According to r2SCAN+rVV10, C16H12N4O4Zn (space group No. 15) has an electrons per atom (filled shells, N 2p) of 3.5, a band centre from the valence band top (filled shells, N 2p) of -5.38 eV, an electrons per atom (filled shells, H 1s) of 0.7 and a band centre from the valence band top (filled shells, H 1s) of -6.27 eV.